At the r2SCAN+rVV10//rev-vdW-DF2 level, solid Mg(C8H20N2)(hfac)2 (C8H20N2 has SMILES CCN(CC)CCN(C)C) (molecular solid, space group P21/c, 4 f.u. per primitive cell, ordered approximation to the disordered crystal) (remark: the same calculation in rev-vdW-DF2 missed its lab check on differences between like compounds) shows an enthalpy of sublimation at 298 K of 134.6 kJ/mol. According to r2SCAN+rVV10, the reaction AsH2C(CH3)3(g) → AsHC(CH3)3* + H* (dissociative adsorption) at two atoms of one trimer (bare As and bare As) on (2×2) reconstruction of clean InAs(111)B (cell cross-section 1.92 nm² parallel to the surface) has a bond distance of the new As-As bond in the product state of 2.44 Å and a bond distance of the new H-As bond in the product state of 1.53 Å. At the RPBE//r2SCAN+rVV10 level, the reaction AsH3(g) → AsH2* + H* (dissociative adsorption; AsH2 goes to the Ge atom and H to the Sn atom) at the two atoms of one dimer (bare Ge and bare Sn) on otherwise H-covered Ge(001)-2×1 (2.56 nm² cell) (remark: not checked against measurements) shows a precursor-state adsorption energy before reaction (negative = bound) of -0.21 eV and a reaction energy ΔE, separated reactants → product of -0.78 eV. At the HSE06 on r2SCAN geometries level, an In atom (neighbours O at 2.04, 2.09, 2.13, 2.14 and 2.18 Å; nearest metal Ga at 2.94 Å; 4.82 Å from the defect) at an O vacancy holding one H (charge 0; as H on metal; the missing O was bonded to 2 In and 1 Ga; nearest metals Ga at 2.0 Å, In at 2.0 Å, In at 2.1 Å, In at 3.7 Å and Ga at 3.7 Å) in a-InGaO (In:Ga = 1:1) (remark: a learned potential made the glass; it may ionize in a larger cell; this form is never the stable one in HSE06) shows a spin-up minus spin-down s-electron count in the atomic PAW sphere of 0.003 electrons, an α minus β p-electron population in the atom's PAW sphere of 0.001 electrons and a net spin of d character in the atom's projector augmented-wave sphere of 0.000 electrons. At the HSE06 level, an O3≡Si• dangling bond near the SiO$_{2}$/Si$_{0.75}$Ge$_{0.25}$(110) interface, with the Si$_{0.75}$Ge$_{0.25}$ pseudomorphically strained to Si (4.3 Å into the amorphous SiO2 from interface 2, total charge 0, reaction: Si-H + NH3 → Si-NH2 + H2) (remark: one path at one site in one model; an end point may not be fully relaxed; may include a change elsewhere in the stack; the path dips below its start; the path dips below its end; the reactants have a lower arrangement; not checked against measurements) shows a ΔE$_{rxn}$ of -0.58 eV. At the r²SCAN level, an O atom (bonded to 3 In and 1 Zn; 2.89 Å from the defect) at an O vacancy with one H 3.7 Å away (charge -1; as H on metal; the missing O was bonded to 3 In; the metals nearest to the vacant site are In at 1.9 Å, In at 2.0 Å, In at 2.4 Å, In at 2.7 Å and Zn at 4.0 Å) in amorphous In-Zn oxide (In:Zn = 5:1) (remark: not checked against measurements; a learned potential made the glass; the structure isn't a minimum in HSE06; it may ionize in a larger cell; metals trap two of the electrons, and in HSE06 such forms are almost never as stable as charge +1; without the cell's charged background, about 0.2 eV higher per unit of positive charge; with the core hole its sign may differ) shows an initial-state O 1s core-level binding energy shift relative to the O average in the defect-free film of -0.36 eV and an initial-state O 1s core-level binding energy shift relative to the same atom in the defect-free structure of -0.10 eV. At the PBEsol on r2SCAN geometries level, Ge diffusion via vacancies in RhAl intermetallic [Pm$\bar{3}$m, #221] (at a Rh lattice site with a paired Rh vacancy, rich limits bounded by the pure elements or by spontaneously forming vacancies, no competing compounds included) (remark: the same calculation in r2SCAN missed its lab check; an upper bound; diffusion in real samples may be far faster) shows a Rh-rich activation energy for diffusion via equilibrium vacancies of 5.19 eV and an Al-rich activation energy for diffusion via equilibrium vacancies of 3.26 eV. According to r²SCAN, Re on Ga's site in GaAl3P4 [P-43m] (an ordered alloy) (remark: the spin is unsure) has an unpaired electron count at charge +2 of 2, an unpaired electron count at charge +1 of 1, an unpaired electron count at charge 0 of 0.0, an unpaired electron count at charge -1 of 1, a μ_Re in the PAW sphere at defect charge state q = +2 of 1.37 μ_B and a μ_Re in the PAW sphere at defect charge state q = +1 of 0.72 μ_B. According to HSE06, an As dangling bond with one As, one Ga and one In back-bond near the Al$_{2}$O$_{3}$/As-terminated In$_{0.5}$Ga$_{0.5}$As(001) interface (1.4 Å into the In0.5Ga0.5As from interface 2, the lower As-terminated (001) face of In0.5Ga0.5As against Al2O3, total charge 0, reaction: among the atoms of As-H + HCl, a step that breaks As-H, As-H and Ga-As and forms As-As and H-H) (remark: one path at one site in one model; not checked against measurements) has a ΔE$_{rxn}$ of 1.06 eV. At the r2SCAN on HSE06 geometries level, Ru on Ti's site in rutile TiO2 [P42/mnm] (charge +1, spin 3/2, about D2h symmetry, nucleus: Ru with 6 O at 1.92 to 1.96 Å, part of the defect and with the most spin) (remark: not checked against measurements) shows a quadrupolar coupling constant of ruthenium-101 of -26.3 MHz. According to DD-r2SCAN, a vacancy of Ga next to interstitial H in β-Ga2O3 [C2/m] (on the Ga site with 4 O neighbours at a mean 1.84 Å, net spin 1 μB at charge -1 and 0 μB at charge -2, in a metastable form at charge -1) has a configuration-coordinate difference ΔQ between the q = -1 and q = -2 equilibrium geometries of 2.57 amu^½ Å and a maximum atomic displacement between charge states -1 and -2 of 0.15 Å. At the rev-vdW-DF2 level, the band of the O-H stretch of weakly hydrogen-bonded OH bonded to Si (the lower in wavenumber of 2 such; one mode per cell) at the reacting site after the step Hf-O-H* + AlMe3 → Hf-O-AlMe2* + CH4 (earlier: HfCl4 binds at O-H and loses Cl as HCl, then H2O replaces the grafted group's Cl with OH, releasing HCl (three times)) on OH-terminated α-cristobalite SiO$_{2}$(101) with 4.9 single Si-OH groups per nm² (cell covering 1.6 square nanometres) (remark: such values missed their lab check in r2SCAN+rVV10; the product may have lower forms) shows a harmonic frequency ω of 3583 cm-1. At the r2SCAN+rVV10 level, a surface O atom (bonded to 2 Hf, and to Si of the adsorbate; 0.2 Å above the adsorbate-free surface's top heavy atom) beside the adsorbed product of the step SiCl4 → SiCl3* + Cl* on clean ($\bar{1}$11) face of HfO$_{2}$ in the monoclinic phase (at a coverage of 0.76/nm²) (remark: the product may have lower forms) shows a minimum bond distance r$_{min}$(O–Hf) of 2.25 Å, a longest O–Hf bond length of 2.29 Å and a surface–adsorbate O–Si bond length of 1.60 Å. At the RPBE level, Au diffusion along the coincidence interface of Rh(111) with O-terminated α-quartz SiO2(0001) (matched at 13:4 surface cells, rotated by 13.9°, SiO2 strained by -1.5% and -1.5%) (remark: the same calculation in r2SCAN missed its lab check; an idealized interface) shows a total activation energy for diffusion along [$\bar{1}$01] of 2.43 eV, a total activation energy for diffusion along [1$\bar{2}$1] of 2.43 eV, an activation energy in the easiest direction minus the bulk value of -0.77 eV and a Q$_{gb}$,min − Q$_{bulk}$ + E$_{seg}$ of -1.61 eV. At the rev-vdW-DF2 level, SiH$_{3}$ on Ru(10$\bar{1}$5) with 5.9 preadsorbed Si atoms per nm² (1.35 nm² of surface per periodic cell) (remark: this method missed its lab check on clean surfaces) shows an E$_{form}$ using SiH$_{4}$ gas and H$_{2}$ gas as references of -2.41 eV. At the DD-RSH-CAM level, interstitial Pt in rhombohedral BaTiO3 [R3m] (remark: this charge state isn't settled) shows a closest platinum–oxygen distance, charge state +6 of 1.87 Å, a closest platinum–oxygen distance, charge state +4 of 1.91 Å, a closest platinum–oxygen distance, charge state +3 of 1.90 Å, a closest platinum–oxygen distance, charge state +2 of 2.00 Å and a closest platinum–oxygen distance, charge state +1 of 2.01 Å.